DFT results

## zinc-doped GaSb with a dopant concentration of 10^20.62 cm⁻³, grown at 700 °C and anion share 0.75
Our DFT code (r²SCAN) results
log₁₀(p/cm⁻³): 20.62

## GaSe, doped with 10^18 cm⁻³ Cd, grown at 800 °C with anion share 0.6
VASP (PBEsol) results
log₁₀(p/cm⁻³): 17.72
acceptor ionization energy: 0.0635 eV
log₁₀ of the solubility C_sol in cm⁻³: 18.82
μ − μ_sat: -0.230 eV

## Si, doped with 10^19.2 cm⁻³ B, grown at 1100 °C
VASP (PBEsol) results
log₁₀(p/cm⁻³): 19.20
acceptor ionization energy: 0.0263 eV
log₁₀ of the charge carried by compensating defects in e per cm³: 12.33
μ − μ_sat: -0.275 eV

## C-doped GaAs (10^17 cm⁻³) grown at 400 °C with an anion share of 0
VASP (PBEsol) results
log₁₀(p/cm⁻³): 17.01
μ − μ_sat: 0.971 eV

## sodium-doped SnSe with a dopant concentration of 10^19.7 cm⁻³, grown at 700 °C and anion share 1
Our DFT code (r²SCAN) results
log₁₀(p/cm⁻³): 20.42
log₁₀ of the charge carried by compensating defects in e per cm³: 15.86
log₁₀ of the solubility C_sol in cm⁻³: 20.67
μ − μ_sat: -0.288 eV

## CuAlO2–CuGaO2 alloy (50% CuGaO2) doped with Mg to 10^20.7 cm⁻³, grown at 1050 °C, anion share 0.6, copper share 1 and a hydrogen partial pressure of 10^0 bar, with a post-growth anneal at 500 °C
Our DFT code (r²SCAN) results
remark: hydrogen from H2 or its compound with the anion, whichever gives it the lower chemical potential
log₁₀(p/cm⁻³): 19.78
μ − μ_sat: -0.626 eV

## Al-doped Ge with a doping level of 10^17.9 cm⁻³ and a growth temperature of 750 °C
VASP (PBEsol with hybrid band edges) results
log₁₀(p/cm⁻³): 17.90
acceptor ionization energy: 0.00694 eV
μ − μ_sat: -0.895 eV

## nitrogen-doped InSe with a dopant concentration of 10^17.45 cm⁻³, grown at 650 °C and anion share 0.8
Our DFT code (r²SCAN) results
log₁₀(p/cm⁻³): 8.959
acceptor ionization energy: 0.221 eV

## Zn-doped (10^19.2 cm⁻³) GaSb alloyed with 20% GaAs and grown at 550 °C with an anion share of 0.42
Our DFT code (r²SCAN) results
log₁₀(p/cm⁻³): 19.20
acceptor ionization energy: 0.0130 eV
μ − μ_sat: -0.611 eV

## lithium-doped ZnSe with a dopant concentration of 10^17.33 cm⁻³, grown at 1000 °C and anion share 0.98
HSE (33% exact exchange) defect energies in mass action results
log₁₀(p/cm⁻³): 17.22
log₁₀ of the charge carried by compensating defects in e per cm³: 15.25

## GaAs, doped with 10^18.05 cm⁻³ Zn, grown at 600 °C with anion share 0.7
VASP (PBEsol with hybrid band edges) results
log₁₀(p/cm⁻³): 17.99
log₁₀ of the solubility C_sol in cm⁻³: 19.73
μ − μ_sat: -0.598 eV

## WSe2, doped with 10^19.85 cm⁻³ Nb, grown at 900 °C with anion share 0.3 and 10^−3.5 bar of hydrogen, annealed at 425 °C
HSE06 defect energies with mass action results
log₁₀(p/cm⁻³): 19.07
log₁₀ of the solubility C_sol in cm⁻³: 20.89
μ − μ_sat: -0.636 eV

## zinc-doped GaAs containing 42 mol% GaP, with a dopant concentration of 10^19.3 cm⁻³, after growth in 10^−1 bar of hydrogen at 1000 °C and anion share 0.6 followed by annealing at 475 °C
HSE (33% exact exchange) defect energies in mass action results
log₁₀(p/cm⁻³): 19.30
μ − μ_sat: -0.369 eV

## InP doped to 10^17.05 cm⁻³ with magnesium, grown at 600 °C in 10^−4 bar of hydrogen with the anion chemical potential a fraction 0.7 of the way from the anion-poor to the anion-rich limit, and subsequently annealed at 600 °C
Our DFT code (r²SCAN) results
log₁₀(p/cm⁻³): 17.03
acceptor ionization energy: 0.0331 eV
μ − μ_sat: -0.507 eV

## Si–5% Ge alloy with boron doping of 10^18.1 cm⁻³, grown at 650 °C under a hydrogen partial pressure of 10^−1 bar and post-annealed at 300 °C
VASP (PBEsol) results
log₁₀(p/cm⁻³): 18.07
μ − μ_sat: -0.191 eV

## beryllium-doped GaSb with a dopant concentration of 10^18.83 cm⁻³, grown at 400 °C and anion share 0.7
HSE (33% exact exchange) defect energies in mass action results
log₁₀(p/cm⁻³): 18.83
μ − μ_sat: -0.230 eV